Computed values

isolated neutral He–Au atom pair, lowest electronic state found, head-on collision, vs. center-of-mass energy by scalar-relativistic CCSD(T) (remark: not checked against measurements) => closest-approach distance at 1 eV 1.748 Å, closest-approach distance at 3 eV 1.417 Å, closest-approach distance at 10 eV 1.141 Å, closest-approach distance at 30 eV 0.911 Å, closest-approach distance at 100 eV 0.671 Å, closest-approach distance at 300 eV 0.4796 Å